Computed values

[MACE-MPA-0 (machine-learned potential)] Li2TaNbO6 (Amm2): atomic volume = 14.7 Å3/atom